Q: What does ωB97X-D3(BJ) give for the product complex of the gas-phase ligand exchange NbBr5 + Al(N(CH3)2)3 → Nb(N(CH3)2)Br4 + Al(N(CH3)2)2Br (singlet)?
A: The Al-Br internuclear distance for the bond formed in going from reactants to products is 2.30 Å and the Mayer bond order (MBO) of the Al–Br bond created during the reaction is 1.00.